Q: What does r²SCAN+rVV10, for the best-conducting or the mean polarisation give for Ba<sub>3</sub>MoN<sub>3</sub> (#176) (wavelength: 633, thickness: 10)?
A: The photon energy at which transitions between bands give an ε2 of 1 for the best-conducting or the mean polarisation is 0.54 eV.

Task: estimate the derived from HSE06 and from the Bethe-Salpeter equation (on r²SCAN's bands) result for RbNaP<sub>2</sub>O<sub>6</sub> (#1).
Answer: photon energy of the lowest singlet exciton, which lies its binding energy below the least direct gap in HSE06 5.46 eV